DFT results

| Crystal | Space group | Theory | Enthalpy of formation [eV per atom] |
|---|---|---|---|
| Hf2TaS2Se4 | P3m1 | r2SCAN+rVV10 | -1.41 |
| Sr2Ti2P2OF2 | I4/mmm | PBEsol | -2.46 |
| Mg2CdSn2S5 | R3m | PBEsol | -0.85 |
| ordered In0.4Ga0.6P0.8Sb0.2 | R3m | PBEsol | -0.21 |